Computed values

When CoNbTa (P4/mbm) (1 + 1 superlattice) is calculated with PET-OMat-S (machine-learned potential), the bulk modulus K is 204 GPa.

When AsCdPSi (P$\bar{4}$) (2 + 2 superlattice) is calculated with SevenNet-l3i5+D3(BJ) (machine-learned potential), the bulk modulus K is 69 GPa.

When GeScTi (P4/nmm) is calculated with PET-OMat-S (machine-learned potential), the bulk modulus K is 94 GPa.

We ran PET-MAD-S 1.6 (machine-learned potential) on Ti2NbMo3 (C2/m) and found that its bulk modulus K is 149 GPa.

We ran PET-MAD-S 1.6+D3(BJ) (machine-learned potential) on AsPRb$_2$Zn$_2$ (P$\bar{3}$m1) (2 + 2 superlattice) and found that its bulk modulus K is 39 GPa.

We ran PET-MAD-S 1.6 (machine-learned potential) on Ag$_2$HfHgLi$_2$ (Cm) (remark: doubtful: it relaxed to a cell whose proportions differ from the given one's by over 8%) and found that its bulk modulus K is 55 GPa.

We ran SevenNet-l3i5 (machine-learned potential) on Fe2SiSe (Cmcm) (remark: doubtful: it relaxed to a cell whose proportions differ from the given one's by over 8%) and found that its bulk modulus K is 122 GPa.

We ran PET-OMat-S (machine-learned potential) on Co$_4$GaMn$_2$Si (P4/mmm) (1 + 1 superlattice) and found that its bulk modulus K is 202 GPa.